First-principles data

When rhombohedral CdAl (R-3m, rhombohedral) is calculated with DFT-LDA, the mean density of states in a window of roughly ±0.2 eV centred on E_F is 0.319 states/eV per atom. When tetragonal YInAl2As4 (P4/mmm, tetragonal) is calculated with TPSS, the mean density of states in a window of roughly ±0.2 eV centred on E_F is 0.323 states/eV per atom. When cubic silicon (Pm-3m, cubic) (10 GPa) is calculated with DFT (PBEsol), the mean density of states in a window of roughly ±0.2 eV centred on E_F is 0.396 states/eV per atom and the Fermi velocity averaged over the Fermi surface is 13.39 10⁵ m/s. When rhombohedral ZrVN2 (R-3m, rhombohedral) (with the lattice vectors of ZrTiN2) is calculated with DFT (PBEsol), the mean density of states in a window of roughly ±0.2 eV centred on E_F is 0.523 states/eV per atom and the Fermi velocity averaged over the Fermi surface is 4.456 10⁵ m/s. When rhombohedral CuBi (R-3m, rhombohedral) (with the lattice vectors of CuIn) is calculated with DFT (PBEsol), the mean density of states in a window of roughly ±0.2 eV centred on E_F is 0.312 states/eV per atom and the Fermi velocity averaged over the Fermi surface is 13.79 10⁵ m/s. We ran PW91 on post-perovskite calcium iridate (ε_biax = +0.8% in the (001) plane) and found that its mean density of states in a window of roughly ±0.2 eV centred on E_F is 0.609 states/eV per atom. When SnSi2 (P-3m1) is calculated with r2SCAN meta-GGA, the mean density of states in a window of roughly ±0.2 eV centred on E_F is 0.225 states/eV per atom. We ran WC on cubic Ru3Si (Fm-3m, cubic) and found that its mean density of states in a window of roughly ±0.2 eV centred on E_F is 1.277 states/eV per atom, its Fermi velocity averaged over the Fermi surface is 2.460 10⁵ m/s, its spin polarization near the Fermi level is 8.80 % and its largest atomic spin magnetic moment is 1.077 μB.